IrSi (Pnma), Ir on Si's site paired with one Si vacancy
functional: GGA-PBEsol
remark: the same calculation in r2SCAN missed its lab check on diffusion in compounds; the perfect crystal would probably distort at 0 K; a lower path may exist; the crystal distorts easily, so it may depend on the cell
a-axis diffusion barrier: 1.67 eV
migration barrier along the a axis relative to the lowest metastable state on the path: 1.53 eV
activation energy for migration along [001]: 1.67 eV
activation energy for c-axis migration, measured from the lowest-lying metastable configuration on the path: 1.53 eV

gaseous RuF3⁺, cation of: ruthenium trifluoride
functional: ωB97M-V//ωB97X-D3(BJ)
remark: a ground state's spin is unsure
ground-state spin multiplicity (2S + 1): 3

InP (indium(III) phosphide), point defect Cuᵢ
functional: HSE
minimum Cu–P interatomic distance in charge state +1: 2.38 Å

vacuum-separated HfO₂ (111) slab containing 3 cation planes and constructed from the non-centrosymmetric orthorhombic structure (space group Pca2_1), polar c axis, optimized in-plane lattice constants, as-cut surface areas used, unpassivated
functional: r2SCAN+rVV10
remark: not checked against measurements; includes the effect of the field from its faces' net charge
surface excess energy per unit area relative to the parent crystal, averaged over both sides: 1.603 J/m^2
excess energy over the monoclinic bulk crystal (space group P21/c): 793.9 meV per cation

the gas-phase ion-pair formation e⁻ + MnH(CO)3 → Mn(CO)3⁺ + H⁻ + e⁻
functional: CCSD(T)//ωB97X-D3(BJ)
remark: not checked against measurements; some of this molecule's thresholds have a large triples correction; a ground state's spin is unsure; spin-contaminated
thermodynamic threshold (T = 0 K): 8.42 eV

gaseous Ni(MeCp), name: (methylcyclopentadienyl)nickel
functional: binary-encounter-Bethe (BEB) theory on Hartree-Fock orbitals with an ωB97M-V threshold
remark: not checked against measurements; Hartree-Fock's electronic state may differ from DFT's
total electron-impact ionization cross section at the peak: 17.0 Å²
electron energy at the ionization cross section maximum: 80 eV

Mo(HCl)(NH)Cl₄_ads → Mo(NH)Cl₄_ads + HCl_ads on Mo₂N(001) (β phase, Mo/N surface termination)
functional: rev-vdW-DF2
remark: this method puts whole depositions too far uphill
reaction energy with each species adsorbed separately: -1.64 eV

nitrogen-on-oxygen substitutional defect in amorphous indium-gallium-zinc oxide (In:Ga:Zn molar ratio of 3:2:1), averaged across sites
functional: HISS
remark: a learned potential made the glass; not checked against measurements, and a related check on crystals missed; a single hole may be bound too weakly
defect correlation energy U_eff: 0.30 eV